First-principles data

Formula & Space group & Method & Result \\
\hline
lutetium copper silicide Lu$_{3}$Cu$_{4}$Si$_{4}$ & Immm, #71 & r²SCAN & states at the Fermi level per eV per atom of its element (Lu 5d) 0.33; states at the Fermi level per eV per atom of its element (Lu 4f) 0.002; states at the Fermi level per eV per atom of its element (Cu 3d) 0.081; states at the Fermi level per eV per atom of its element (Si 3p) 0.15 \\
Li$_{2}$Mn$_{3}$TeO$_{8}$ & C2/c, #15 & r²SCAN+U shifted to the HSE06 gap & refractive index at 589 nm (along b) 2.08; refractive index at 589 nm (perpendicular to the bc plane) 2.11; refractive index at 589 nm (along c) 2.30 \\